Simulation summary

With r2SCAN+rVV10, we obtain for the (001) surface of BiScSe3 in Pnma an ionization potential of 5.70 eV. With r2SCAN, we obtain for Ag₂S₃ in Fdd2 a density of 4.39 g/cm³, an energy above competing phases of 85 meV/atom and a cohesive energy of 2.92 eV/atom. With r2SCAN+U, we obtain for NiCu₂SiO₅ in C2/m a theoretical band gap of 1.15 eV. With HSE06, we obtain for ReO3-type aluminum trifluoride a theoretical band gap of 10.12 eV. Experimentally, AlF3 (R-3c) has a band gap of 11.0 eV (approximate value). Calculations on a (110)-oriented surface of Co₃Fe₈TiHo in Imm2 with r2SCAN yield a surface energy of 2.21 J/m². Calculations on wurtz-stannite MgCu₂SiSe₄ with r2SCAN yield a lattice thermal conductivity along a at 300 K by the Boltzmann equation in r2SCAN of 3.74 W/(m K), a lattice thermal conductivity along b at 300 K by the Boltzmann equation in r2SCAN of 3.08 W/(m K), a lattice thermal conductivity along c at 300 K by the Boltzmann equation in r2SCAN of 3.73 W/(m K), a free path beyond which half of the heat is carried at 300 K by the Boltzmann equation in r2SCAN of 130.9 nm, a mean lattice thermal conductivity with one isotope of each element at 300 K by the Boltzmann equation in r2SCAN of 3.57 W/(m K) and a share of the heat-carrying phonons' scattering that is by four-phonon collisions at 300 K by the Boltzmann equation in r2SCAN of 13.5 %. Calculations on CdSbS₂Br in C2/m with HSE06, with r2SCAN's spin-orbit correction yield a theoretical band gap in the photodiode of 2.28 eV. With HSE06, we obtain for NaGe₂N₃ in Cmc2₁ a theoretical band gap of 4.01 eV.